Computed values

rubidium bisulfide(100) surface (space group Cmcm), 12.2 Å film / MS1 / electron affinity χ: 0.89 eV
PdPt5CoAl2 (space group Fmm2) / r²SCAN / computed band gap: 0.00 eV
Ta2RuN3(10-10) surface (space group P-62m), 13.3 Å film / HSE06 / E_vac − EF: 4.62 eV
CaAuBi2 (space group P4/nmm), neutral V_{Au} defect, 32-atom cell / r²SCAN / electronic DOS in a window of about ±0.4 eV centered on the Fermi energy: 0.523 states/eV per atom
MoFe2Al(110) surface (space group Fm-3m), 4.1 Å film / LDA (remark: not the ground state; doubtful) / electronic DOS in a window of about ±0.2 eV centered on the Fermi energy: 1.336 states/eV per atom
ScTiP(101) surface (space group P4/nmm), 13.1 Å film / HSEsol (remark: doubtful: it includes the strain energy of another functional's geometry) / surface energy: 2.38 J m-2
Zr4Cu3 (space group I4/mmm) / EAM (force field) / elastic stiffness c44: 49.95 GPa / Voigt-Reuss-Hill Poisson ratio ν_VRH: 0.283 / longitudinal wave velocity of the polycrystalline aggregate: 4.529 km s⁻¹ / aggregate shear-wave velocity VS: 2.491 km s⁻¹ / θD^el: 313.7 K
V2MoPd (space group P4/mmm) / vdW-DF3-opt2 / electronic DOS in a window of about ±0.2 eV centered on the Fermi energy: 1.179 states/eV per atom / Fermi-surface average of vF: 2.779 10⁵ m/s
RuTlOCl4 (space group C2/m), sheet, 1 layer / PBEsol+DMFT / computed band gap: 0.00 eV
MnRh2Al (space group Fm-3m), (110) surface, 6.3 Å film / HISS (remark: doubtful: it includes the strain energy of another functional's geometry) / surface energy: 2.10 J m-2
magnesium dicarbide (space group P42/mnm), Rh_{Mg} defect, 1 in 16 / HSE06 (remark: doubtful: the cell's symmetry or starting geometry may have kept it from a lower structure) / ⟨d⟩ from the doped site to its 2 NNs: 2.025 Å
MnFeCoNi(100) surface (space group I-4m2), 3.5 Å film / HSE06 / electronic DOS in a window of about ±0.2 eV centered on the Fermi energy: 0.159 states/eV per atom / spin polarisation of the electronic states near the Fermi level: 59.81 % / largest on-site spin moment: 4.224 μB
Zr4MoIn3 (space group P4/mmm) / HSE12s / electronic DOS in a window of about ±0.4 eV centered on the Fermi energy: 0.529 states/eV per atom
NaNiAsO4 (space group R-3) / LDA / largest on-site spin moment: 1.537 μB
SrBi2O6 (space group P63/mcm) / HSE06 / computed band gap: 2.55 eV [expt.: SrBi2O6 (P-31m): optical gap = 2.0 eV (diffuse reflectance)]
GdSeO3Cl(010) surface (space group Pnma), 10.5 Å film / r²SCAN / largest on-site spin moment: 6.915 μB
MgCu2GeSe4(100) surface (space group I-42m), 5.7 Å film / PET-OMat-S (machine-learned potential) / surface energy: 0.34 J m-2
Pb3SnSe4 (space group P4/mmm) / HSE06 / computed band gap: 0.22 eV
Cr2Al3 (space group P4132), (001) surface, 6.5 Å film / SevenNet-0 (machine-learned potential) / surface energy: 1.79 J m-2
MgHg3Zn2S6 (space group Cm), neutral Hg-on-Zn antisite (site 2 of 2), 36-atom cell, from the pure elements / HSE06 / defect formation enthalpy ΔHf: 1.40 eV
La3In2 (space group Immm) / PBEsol / formation energy from the elements: -0.44 eV per atom
Fe2Pd3Ni, (100) film, about 12 Å thick ({112} on the underlying tetragonal axes) / HSE06 / E_vac − EF: 4.29 eV
chalcopyrite CuGaSe2 (space group I-42d), (110) surface, 4.0 Å film / r²SCAN / average nearest-neighbor distance ⟨dNN⟩: 2.341 Å / geometric slab thickness excluding atomic radii: 2.842 Å / shortest interatomic distance: 2.325 Å
Pt5In, (010) film, about 8 Å thick ({110} on the underlying cubic axes), with Rh for the outermost Pt / HSE06 (remark: doubtful) / net magnetic moment μ: 0.53 μB per atom
ordered HgS0.4Te0.6(100) surface (space group I-4m2), 4.4 Å film / PET-OMAD-S+D3(BJ) (machine-learned potential) (remark: doubtful: the cells may differ in a second way, such as a distortion that only some of them made, so their differences needn't come from the stated change) / surface energy: 0.35 J m-2
AgAuAl2O4(11-20) surface (space group P-6m2), 5.8 Å film / r²SCAN / surface energy: 1.30 J m-2
In5GaAs3Sb3 (space group P3m1), neutral In_{i} defect, 36-atom cell / r²SCAN / maximum host-atom displacement Δr_max: 0.278 Å
CdI2-type vanadium dibromide, sheet, 4 layers / LDA (VWN) (remark: not the ground state) / largest on-site spin moment: 2.598 μB
BaSrCa2Pt (space group P4/mmm), neutral B_{i} defect, 30-atom cell / PBEsol / electronic DOS in a window of about ±0.4 eV centered on the Fermi energy: 0.827 states/eV per atom
YNiCu, (110) film, about 9 Å thick (on the ordered crystal's own axes), with Ag for the outermost Cu / HSE06 / E_vac − EF: 3.48 eV
RbAg3Te2(110) surface (space group C2/m), 8.7 Å film / r²SCAN / VBM depth below vacuum: 4.04 eV
Rb2CdFCl3 (space group Immm), Na_{Rb} defect, 1 in 10 / HSE06 / computed maximum bandgap in the neighbourhood of the Fermi energy: 4.921 eV / computed energy gap between occupied and unoccupied states: 4.921 eV